Simulation summary

- surface-fluorinated α-Al$_{2}$O$_{3}$(0001), 15.3 F nm⁻², ligand transfer F* + Si(CH3)4 → CH3* + SiF(CH3)3, which hands CH3 to a top Al atom (originally bonded to 3 O and 3 F), 1.37 nm² surface cell: r²SCAN+rVV10 (remark: a surface atom is also pulled from its site; the product has a lower form) new C–Al bond length in the product 1.91 angstrom
- five-coordinate site of α-AlF$_{3}$(01$\bar{1}$2), ligand transfer F* + Si(CH3)4 → CH3* + SiF(CH3)3, which hands CH3 to a top Al atom (originally bonded to 5 F), 1.92 nm² surface cell: r²SCAN+rVV10 new C–Al bond length in the product 1.96 angstrom